Computed values

Task: estimate the r²SCAN+D3(BJ) result for a germanium dopant on a silicon site in LaPt3Si (No. 25) (1 in every 6 substituted).
Answer: electronic density of states near the Fermi level (within about 0.4 eV) 0.484 states/eV per atom

Q: What does DFT-PBEsol give for a cadmium dopant on a gallium site in alpha-gallium fluoride (1 in every 8 substituted)?
A: The total spin magnetic moment of the cell is 1 μ_B and the largest local magnetic moment (spin contribution) is 0.174 μ_B.

Task: estimate the SevenNet-0 (machine-learned potential) result for the (001) surface of rock-salt ScN (Fm-3m) (8.9 Å film).
Answer: surface energy σ 1.12 J/m2

Task: estimate the DFT-PBEsol result for a neutral Sn-on-Te antisite in a sheet of SnPtTeSSe2 (36-atom cell).
Answer: z_max − z_min of the atomic positions 3.460 Å, mean outward relaxation of the nearest neighbours around the defect 0.085 Å and max. displacement of host atoms 0.284 Å